DFT results

Crystal, Symmetry, Functional, Calculated energy gap [eV]
LaTlO2, R-3m, r2SCAN+rVV10, 2.25